Compound & Symmetry & System & Method & Result \\
\hline
Li5PS4Cl2 & Amm2 & - & DFT-PBEsol & unit-cell edge length a 7.166 Å; lattice parameter b 10.30 Å; c-axis lattice parameter 5.945 Å \\
Ti$_4$NbCN$_4$ & R3m & - & DFT (r2SCAN) & unit-cell edge length a 3.025 Å; c-axis lattice parameter 37.33 Å \\
thortveitite-type Y$_2$Si$_2$O$_7$ & - & Cd incorporated on the Si sublattice, 1 in every 6 substituted & hybrid DFT (HSE06) & unit-cell edge length a 6.937 Å; lattice parameter b 9.132 Å; c-axis lattice parameter 4.806 Å; average distance from the dopant site to its 4 nearest neighbors 2.108 Å; ΔV/V (per-atom volumes) 3.844 % \\
Mg2InAl3O8 & C2/m & Si substituting for Al (4-fold site), 1 in 6 & DFT (r2SCAN) & unit-cell edge length a 10.10 Å; lattice parameter b 5.814 Å; c-axis lattice parameter 5.922 Å; average distance from the dopant site to its 4 nearest neighbors 1.684 Å; ΔV/V (per-atom volumes) 1.274 % \\
BaCrS2 & P4/nmm & Fe substituting for Cr, 1 in 8 & DFT (r2SCAN) & unit-cell edge length a 4.605 Å; c-axis lattice parameter 9.133 Å; average distance from the dopant site to its 5 nearest neighbors 2.412 Å; ΔV/V (per-atom volumes) -0.260 % \\
Rb2B2Se7 & P-1 & C substituting for B, 1 in 8 & hybrid DFT (HSE06) & unit-cell edge length a 7.433 Å; lattice parameter b 9.042 Å; c-axis lattice parameter 11.51 Å; average distance from the dopant site to its 4 nearest neighbors 1.963 Å; ΔV/V (per-atom volumes) 0.900 % \\
thortveitite-type Sc$_2$Ge$_2$O$_7$ & - & - & hybrid DFT (HSE06) & unit-cell edge length a 6.544 Å; lattice parameter b 8.719 Å; c-axis lattice parameter 4.923 Å \\
Ti$_2$V$_3$C$_4$ & C2/m & Cr incorporated on the vanadium sublattice (5-fold site), 1 in every 9 substituted & DFT (r2SCAN) & unit-cell edge length a 9.780 Å; lattice parameter b 2.953 Å; c-axis lattice parameter 7.251 Å; average distance from the dopant site to its 5 nearest neighbors 2.038 Å; ΔV/V (per-atom volumes) -0.496 % \\